Computed values

| crystal | space group | measured | method | result |
|---|---|---|---|---|
| LaO4Y | Cm | - | DFT-r2SCAN | theoretical density 5.71 g/cm^3; signed distance to the hull of all other phases (positive above) 28 meV/atom; E_coh 6.39 eV/atom |
| CsInO2 | I-42d | - | DFT-r2SCAN | theoretical density 5.53 g/cm^3; signed distance to the hull of all other phases (positive above) 2 meV/atom; E_coh 3.87 eV/atom |
| LiMnO9P3 | P-6c2 | - | r2SCAN+U | theoretical density 2.89 g/cm^3; signed distance to the hull of all other phases (positive above) 55 meV/atom |
| Al4O7Sr | P63/m | Al4O7Sr (β, orthorhombic, Cmme): density 4.84 g/cm³ (single crystal, X-ray density, phase prepared at high pressure) | DFT-r2SCAN | theoretical density 3.80 g/cm^3; signed distance to the hull of all other phases (positive above) 5 meV/atom; E_coh 6.33 eV/atom |
| AuLa11Nb4O28 | P1 | - | DFT-HSE06 | theoretical density 6.46 g/cm^3 |
| ScFe2 | Fd-3m | - | DFT-PBEsol | theoretical density 6.49 g/cm^3; signed distance to the hull of all other phases (positive above) -109 meV/atom; Fermi-level density of states 0.70 per eV per atom |
| Br19Cs18 | P2/m | - | DFT-r2SCAN | theoretical density 4.03 g/cm^3; signed distance to the hull of all other phases (positive above) 18 meV/atom; E_coh 2.97 eV/atom |
| YBiIn2S6 | Pmn21 | - | r2SCAN+rVV10 | theoretical density 5.14 g/cm^3; E_coh 4.12 eV/atom |